According to r²SCAN+rVV10, the band of the bend of CH bonded to two C and three W (mixed with the skeletal bend at CH bonded to two C and three W; bend of CH bonded to two C and two W; the 3rd highest in wavenumber of 3 such; one mode per cell) at the reacting site after the step RuCp2 → Ru(C5H5)* + C5H5* on uncovered (110) face of tungsten (1.1 nm² cell) (remark: such values missed their lab check in r2SCAN+rVV10; the product may have lower forms) has a wave number (harmonic) of 751 cm-1.

According to DFT-r2SCAN, the point defect $\mathrm{Bi_{Si}}$ in NiSi (space group Pnma) has a q$_{Bader}$(Bi) of 0.39 e, a magnetic moment on the Bi atom of 0 μB, a V$_{rel}$ of 15.0 Å³, a minimum Bi-Ni distance of 2.47 angstrom and a minimum Bi-Si distance of 2.84 angstrom.